{"formula": "rutile GeO2", "sg": "No. 136", "case": "temperature: 900, bands: hse06, doping: 21", "xc": "Boltzmann transport with scattering in proportion to the density of states (r2SCAN's bands fitted to HSE06's, with spin-orbit coupling)", "S (p-type, 10²¹ cm⁻³, 900 K, 1/τ ∝ DOS) [uV/K]": 66}